Simulation summary

La<sub>2</sub>MnAlO<sub>6</sub> in I4/mmm; r²SCAN; density 6.63 g/cm³; energy above competing phases 60 meV/atom; cohesive energy 6.43 eV/atom
SnI3 in R3; r2SCAN+rVV10; density 5.12 g/cm³; cohesive energy 2.37 eV/atom
Rb<sub>2</sub>PbBr<sub>2</sub>Cl<sub>4</sub> in I4/mmm; r2SCAN+rVV10; density 4.09 g/cm³; energy above competing phases 30 meV/atom; cohesive energy 2.94 eV/atom
Ca(OH)<sub>2</sub>·H<sub>2</sub>O in Pmc2<sub>1</sub>; r2SCAN+rVV10; density 2.35 g/cm³; energy above competing phases 6 meV/atom; cohesive energy 4.19 eV/atom